First-principles data

compound	system	method	remark	result
hydroxylated α-cristobalite SiO2(101) (4.9 OH/nm², single silanols)	etch step (*O)3Si(SH) + H2O(g) → (*O)2Si(OH)(SH) + *OH (H2O breaking the Si-O back bond), simulation box with 1.63 nm² in-plane area	HSE06-D3(BJ)//r²SCAN+rVV10 with a ωB97M-V cluster correction	not checked against measurements	pre-reaction adsorption energy (negative = favorable) -0.72 eV
Ge(111) covered by 1 ML H (one per top Ge atom)	etch step (*Ge)2GeI2 + I2(g) → (*Ge)GeI3 + *GeI (I2 breaking the Ge-Ge back bond; once the site has reacted with 1 HI), periodic surface cell, 1.25 nm² in area	HSE06-D3(BJ)//r²SCAN+rVV10 with a ωB97M-V cluster correction	not checked against measurements	pre-reaction adsorption energy, negative for a bound state -0.57 eV